DFT results

formula, space group, case, theory, remark, result
tantalum disilicide, No. 153, "antimony substituting for tantalum, 1 out of 9", r²SCAN, -, lattice parameter a 4.798 Å; c lattice constant 6.674 Å; average distance from the dopant site to its 10 nearest neighbors 2.827 Å; per-atom volume change ΔV/V0 3.035 %
BaLa2FeS5, No. 140, "chromium substituting for iron, 1 out of 4", PBEsol, doubtful: it relaxed to a cell whose proportions differ from the given one's by over 8%, substitutional energy 0.10 eV
Mg7AuC12, No. 1, pair arrangement: intermediate, rMS-RPBEl, -, calculated widest DOS gap near the Fermi level EF 0.520 eV; calculated HOMO-LUMO gap 0.520 eV
MgZr3Pt2PdAl2, Cm, "neutral Al vacancy, 27-atom cell, from the pure elements", r²SCAN, -, formation enthalpy 2.47 eV
Au2SbTe (11-20) surface, No. 166, slab thickness = 6.1 Å, r²SCAN, -, workfunction 4.47 eV
stannite-type Cu2HgSnTe4, -, "silicon substituting for copper, 1 out of 8", vdW-DF-C09, doubtful: it includes the strain energy of another functional's geometry, substitutional energy 1.49 eV
Sr2LiAg3Al2Se8, No. 3, -, PBEsol, -, ρ_calc 5.209 g cm⁻³; average nearest-neighbour interatomic distance 2.540 Å; lattice parameter a 6.990 Å; lattice parameter b 7.759 Å; c lattice constant 7.003 Å; lattice parameter β (conventional cell) 90.11 °
Au3GaSn, No. 11, -, r2SCAN+SOC, doubtful: it includes the strain energy of another functional's geometry, formation energy from the elements -0.11 eV per atom
CsNiI3 (10-10) surface, No. 194, slab thickness = 20.5 Å, HSE06, not the ground state, E_surf 0.07 J/m²
LuCrO4, I41/amd, "(110) surface, 4.9 Å film", HSE06, -, ionisation energy 7.07 eV
Sr6ZnIn, C2/m, "neutral Sr-on-In antisite, 32-atom cell, from the pure elements", PBEsol, -, formation enthalpy 1.86 eV
SnGe2Si2, C2/m, -, HSE03, -, calculated lowest direct band-gap energy E_dir 0.677 eV